Simulation summary

PBEsol gives Ti2ZrN3 (P-3m1, trigonal) (P-3m1 chemical order, 17% hetero-pairs) a DOS within ~0.4 eV of EF of 0.372 states/eV per atom and a configurational energy relative to the ordered P-3m1 structure containing 33% unlike pairs of 1.225 meV per atom.

LDA predicts that ZrHf5N6 (P2/m, monoclinic) (-1% uniaxial strain parallel to [010]) has a DOS within ~0.4 eV of EF of 0.285 states/eV per atom.

PBEsol gives W2MoN3 (P-62c, hexagonal) ((11-20) plane strained biaxially by +2%) a DOS within ~0.4 eV of EF of 0.453 states/eV per atom and an average in-plane stress (σxx + σyy)/2 (tensile > 0) of 10.69 GPa.

optB88-vdW gives MoNbTa2Se8 (Imm2, orthorhombic) (remark: doubtful) a DOS within ~0.4 eV of EF of 0.585 states/eV per atom.